Simulation summary

Formula	Space group	System	Theory	Share of the lattice thermal conductivity that is tunnelling between modes at 300 K by the Boltzmann equation in r2SCAN+U, with one element's mass changed [%]	Share of the heat-carrying phonons' scattering that is by four-phonon collisions at 300 K by the Boltzmann equation in r2SCAN+U, with one element's mass changed [%]	Free path beyond which half of the heat is carried at 300 K by the Boltzmann equation in r2SCAN+U, with one element's mass changed [nm]	Lattice thermal conductivity along a at 300 K by the Boltzmann equation in r2SCAN+U, with one element's mass changed [W/(m K)]	Lattice thermal conductivity along b at 300 K by the Boltzmann equation in r2SCAN+U, with one element's mass changed [W/(m K)]	Lattice thermal conductivity along c at 300 K by the Boltzmann equation in r2SCAN+U, with one element's mass changed [W/(m K)]
Mg2O8Sn3	P63mc	temperature: 300, mass of: Mg, mass: 65.4	Boltzmann equation in r2SCAN+U, with Mg's mass set to 65.4	4.23	2.9	73.9	10.21	10.21	5.81